Calculated properties

We ran binary-encounter-Bethe (BEB) theory on G0W0 levels//ωB97X-D3(BJ) on gaseous BiOCl (name: chlorooxobismuth) (remark: not checked against measurements) and found that its electron energy at the ionization cross section maximum is 68 eV. When the pre-reaction complex for the gas-phase abstraction reaction Ga(C$_2$H$_5$)$_3$ + F → Ga(CH$_3$CH)(C$_2$H$_5$)$_2$ + HF (multiplicity = 2) is calculated with ωB97X-D3(BJ), the molar entropy at 298 K and 1 bar referenced to the isolated reactants is -103.1 J/(mol K), the r(Ga–F) for the extra bond linking the two reactants is 1.80 Å, the MBO of the extra Ga–F bond between the two reactants is 0.89, the Hirshfeld fragment charge (first reactant) is 0.36 e and the net unpaired spin population on the atoms from the first reactant is 0.98. We ran RPBE on diffusion of scandium in bulk rhodium (remark: the same calculation in r2SCAN missed its lab check) and found that its migration energy of the Sc–vacancy pair on Rh sites is 1.66 eV. When a pair made of a P-on-Te substitution and a Te vacancy defect in cadmium telluride (charge +1, atom: Te with 4 Cd at 2.76 to 2.88 Å, 4.7 Å from the defect) is calculated with PBEsol ΔSCF on r2SCAN geometries (remark: such values missed their lab check, which had only other elements), the change in tellurium 3d binding energy from its perfect-crystal value is 0.38 eV. We ran optB86b-vdW on r2SCAN geometries on Re diffusion via vacancies in titanium silicon carbide (space group #194) (occupying the Si lattice site, associated with a missing Si atom) (remark: the same calculation in r2SCAN missed its lab check; diffusion in real samples may be far faster) and found that its Q with thermal equilibrium vacancies (relative to bulk Si) is 3.09 eV. We ran LAK on r2SCAN geometries on a Zn atom (bonded to 4 O; 3.56 Å from the defect) at interstitial H (charge +1; as a hydroxyl; nearest metals Zn at 2.4 Å, Zn at 2.5 Å, Zn at 2.5 Å, Zn at 2.6 Å and In at 2.7 Å) in amorphous In-Zn oxide (In:Zn = 1:5) (remark: such values missed their lab check; a learned potential made the glass) and found that its nuclear quadrupole coupling constant C_Q of ⁶⁷Zn is 13.9 MHz. We ran r2SCAN+rVV10 on Pd_5 cluster on clean Si-Co-Si-trilayer-terminated CoSi$_2$(111) (lowest-energy structure found, unreacted with the surface) (remark: this method missed its lab check; a larger cell may hold a lower, longer shape) and found that its energy gain per atom on clustering of isolated adatoms (positive if clustering is favorable) is -0.42 eV, its energy required to detach a single atom from the cluster onto the bare surface as an isolated adatom is -0.22 eV and its E$_b$/n relative to isolated gas-phase atoms (positive = bound) is 5.01 eV. We ran RPBE//r2SCAN+rVV10 on the reaction GeH3SiH3(g) + H* → SiH3* + GeH4(g) (exchange with a surface group; the molecule's Si atom gives one of its own H atoms to the leaving group, and takes the surface's) at a surface Si atom on Si(001)-(2×1):H (in-plane supercell area of 2.36 nm²) (remark: not checked against measurements) and found that its adsorption energy prior to reaction (negative values indicate binding) is 0.36 eV, its net energy change from isolated reactants to isolated products is 0.02 eV, its reaction energy from isolated reactants to adsorbed products (before desorption) is 0.19 eV and its E$_{des}$ of the gas-phase product is -0.18 eV. We ran r2SCAN+rVV10 on polar o-HfO$_2$ with 6.25% of the cations replaced by La and 1.56% of the O sites left vacant as compensation (ε = +3% (biaxial), (111) film, Hf$_{30}$La$_2$O$_{63}$ SQS supercell, uniform P reversal, oxygen moving across the cation planes via a Pbcm structure) (remark: not checked against measurements) and found that its polarisation switching barrier is 168.4 meV per formula unit, its energy of the switched state relative to the initial state, with the dopant sites unchanged is -0.4 meV per formula unit, its half of the polarisation reversal 2P_s along the c-axis is 73.7 μC/cm² and its out-of-plane P$_s$ is 41.5 μC/cm². We ran B3LYP-D4/C-PCM on the aqueous oxidation of the Si-H bond of Si(OSiH3)(SiH3)2-H (a cluster model of silicon's native oxide) by H2SO5 (3 further explicit waters, etchant at 1 mol/L, its parts already together, one-step oxidation) (remark: this method missed its lab check) and found that its free energy difference at 25 °C between the two points that fix the ωB97M-V barrier (upper minus lower) is 124.7 kJ/mol. When a Si dangling bond (backed by two C and one N) with As in place of the Si near the interface of nitrided SiO2 on 4H-SiC(11-20) (0.7 Å into the 4H-SiC from interface 2) is calculated with HSE (remark: one site in one model; this method missed its lab check), the isotropic HFCC (75As) of the atom with the largest spin population, charge state -1 is 48.6 MHz. When Cl_C at the C core of the basal-plane 90° Shockley partial dislocation in silicon carbide (space group #186) (4H polytype, Burgers vector 1/3⟨1-100⟩, line along ⟨11-20⟩, glide plane (0001), core structure: glide set, with the single-period reconstruction, one defect per 12.3 Å of line) is calculated with r²SCAN, the nearest-neighbour distance of Cl in the bulk, charge state +3 is 2.28 Å and the Löwdin atomic charge on Cl in the bulk (q = +3) is 0.12 e.